Formula & Space group & System & Theory & Remark & Result \\
\hline
the reaction Ni(EtCp)2* → Ni(cyclo[C(CHCH3)CHCHCHCH])(EtCp)* + H* on Ni(111) & - & - & RPBE//rev-vdW-DF2 & - & transition-state energy referenced to the vapor-phase reactant 0.92 eV \\
C$_2$H$_5$(ads) → C$_2$H$_4$(ads) + H(ads) on the Rh(111) surface & - & - & RPBE//rev-vdW-DF2 & - & activation barrier relative to the adsorbed reactant 0.51 eV \\
HfZrO4 & Pc & Cu on Hf's site, polar orthorhombic phase, Hf and Zr in alternate (001) planes, charge +2, spin 3/2, about C1 symmetry, nucleus: O with 1 Hf at 2.04 Å, 1 Zr at 2.15 Å and 1 O at 2.31 Å, 2.88 Å from the atom with the most spin & r2SCAN on HSE06 geometries & a lower, rearranged state exists; in a test radical the isotropic part was over 25% off the all-electron value & isotropic hyperfine parameter a for ¹⁷O -27.1 MHz; anisotropic part b of the ¹⁷O hyperfine interaction (A∥ = a$_{iso}$ + 2b) -34.7 MHz \\
gas-phase reaction Hf(tBu)(NMe2)3 → HfH(NMe2)3 + Me2C=CH2 & - & - & r2SCAN-D4//PBE0-D3(BJ) & not checked against measurements & reaction enthalpy at 298 K 87.3 kJ/mol \\
amorphous In-Ga-Zn oxide (In:Ga:Zn = 5:1:6) & - & O atom (neighbours Ga at 2.03 Å (which has 5 O), Zn at 2.07 Å (4 O), In at 2.13 Å (6 O), In at 2.25 Å (5 O); 2.52 Å from the defect) at an O vacancy holding two H (charge 0; as two H on metals; the missing O was bonded to 2 In and 1 Ga; nearest metals Ga at 1.8 Å, In at 2.1 Å, Zn at 3.0 Å, In at 3.2 Å and Zn at 3.4 Å) & HSE06 on r2SCAN geometries & such values missed their lab check; a learned potential made the glass; includes a lasting rearrangement of the glass & NQCC C_Q for ¹⁷O -2.26 MHz; electric field gradient asymmetry parameter 0.29 \\
the gas-phase dissociative electron attachment e⁻ + WF4Cl → WF3Cl⁻ + F & - & - & ωB97M-V//ωB97X-D3(BJ) & not checked against measurements & thermochemical onset at 0 K 2.40 eV \\
rock salt MgO & - & P on the O site (P$_\text{O}$), total magnetization (μB): 2 for q = +1, 1 for q = 0 & HISS & the carrier changes its orbital on the way; such barriers missed their lab check, and real ones can be far lower & Marcus barrier for valence-band hole capture by the 0 charge state 0.53 eV \\
gaseous AlBr2(SMe2) & - & name: dibromo(dimethyl sulfide)aluminium & ωB97M-V//ωB97X-D3(BJ) & not checked against measurements & IE_ad 5.87 eV \\